First-principles data

formula & symmetry & case & functional & remark & result \\
\hline
PZT 50/50 & R3m & titanium-site iron (Fe_Ti) & r2SCAN & - & distance from the Fe atom to its nearest neighbour, O (charge +1) 1.81 Å; displacement of the Fe atom from the lattice site (charge +1) 0.08 Å; distance from the Fe atom to its nearest neighbour, O (charge -1) 1.94 Å; displacement of the Fe atom from the lattice site (charge -1) 0.03 Å; distance from the Fe atom to its nearest neighbour, O (charge -2) 2.03 Å; displacement of the Fe atom from the lattice site (charge -2) 0.04 Å \\
monoclinic hafnia & P2₁/c & hafnium-site iron (Fe_Hf) & r2SCAN & this charge state isn't settled & distance from the Fe atom to its nearest neighbour, O (charge -3) 2.11 Å; displacement of the Fe atom from the lattice site (charge -3) 0.06 Å \\
A-type lanthana & - & lanthanum-site iron (Fe_La) & HSE06 & - & distance from the Fe atom to its nearest neighbour, O (charge +3) 1.89 Å; displacement of the Fe atom from the lattice site (charge +3) 0.61 Å; distance from the Fe atom to its nearest neighbour, O (charge +2) 1.89 Å; displacement of the Fe atom from the lattice site (charge +2) 0.61 Å; distance from the Fe atom to its nearest neighbour, O (charge 0) 1.90 Å; displacement of the Fe atom from the lattice site (charge 0) 0.76 Å \\
ferroelectric lithium tantalate & R3c & interstitial iron atom (Feᵢ) & DD-RSH-CAM & - & distance from the Fe atom to its nearest neighbour, O (charge +6) 1.91 Å \\